r²SCAN run on monoclinic ZrO2 in P21/c, self-trapped electron finished: energy gain of the trapped state over the delocalized state = 0.10 eV, trap level below the conduction band edge = 0.67 eV, lattice distortion energy = 0.57 eV
r²SCAN run on monoclinic HfO2 in P2_1/c, Ta–N complex (Ta_Hf–N_i) (remark: Ta_Hf–N_i can rearrange into a lower defect) finished: metastable (2+/+) CTL above the VBM = 1.43 eV, metastable (+/0) CTL above the VBM = 1.39 eV, metastable acceptor ionization energy (0/-) = 3.19 eV
HSE06 run on BeZnS2 in Pna2_1, (110) surface plane, S termination above Be, from the bulk band edges finished: ionization energy = 6.90 eV
r²SCAN+rVV10 with HSE06 band edges run on TiCuPSe5 in P-1, Nb atom occupying a Ti lattice site, 2i site, fractional coordinates 0.23, 0.5, 0.5, growth regime where this defect forms most readily finished: formation energy with the Fermi level at midgap = 0.19 eV
HSE06 run on wurtzite AlN in P63mc, Li on Al's site next to Y on Al's site (remark: the host may rearrange around Li_Al–Y_Al(+2)) finished: defect magnetic moment μ in the q = +2 state = 2 μB
HSE06 run on 4H-SiC, Ge atom occupying a Si lattice site neighboring a vanadium atom occupying a Si lattice site (remark: shallow levels aren't counted) finished: most positive stable charge state = 1 e, lower limit of the stable charge-state range = -1 e
r²SCAN run on Rh2B in Pnma, (112) surface plane, B termination above B and Rh finished: specific surface energy = 1.98 J/m^2
r²SCAN with HSE06 band edges run on Sr4O(SeO3)Se2 in Pm, interstitial H, in the growth that favours it most finished: energy of formation for net charge +1 with the electron chemical potential at the VBM = -1.25 eV, energy of formation for net charge 0 with the electron chemical potential at the VBM = 0.93 eV, energy of formation for net charge -1 with the electron chemical potential at the VBM = 3.11 eV